Within ωB97M-V/SMD//B3LYP-D4, the first transition state in the aqueous cleavage of the Si-N bond of Si(NH2)3-NHSiH3 (a cluster model of silicon nitride) by H2O2 (keeping its O-O bond) (3 further explicit waters, etchant at 1 mol/L, associative path; at this point: Si-O forms) is found to have a Si(central)–N(leaving) Wiberg index of 0.80, a charge of the central Si in Knizia's intrinsic atomic orbital scheme of 1.75 e, an IAO-derived partial atomic charge on the N being displaced of -1.18 e and a WBI of the forming Si–O bond of 0.11.